BaSeO4 (space group P21/c) / r²SCAN (remark: without LO-TO splitting) / highest Γ-point phonon frequency 894 cm^-1
Na3AlF6 (space group P21/c) / r²SCAN / ion-clamped dielectric constant 1.84 / ionic part of the relative permittivity 4.23 / n 1.36 / optical anisotropy Δn 0.002 / sub-bandgap reflectance 0.023 / high-frequency polarizability α_∞ 6.01 Å³ per formula unit [measured: refractive index 1.34 (cryolite, at 589 nm, 293 K), size of the birefringence 0.001 (cryolite, single crystal, at 589 nm)]